Computed values

With revTPSS, we obtain for rhombohedral Nb5W3 in #155 a mean atomic volume of 17.4 Å^3/atom.

Calculations on hexagonal AgIn5 in #189 with GGA-PBEsol yield a mean atomic volume of 23.8 Å^3/atom.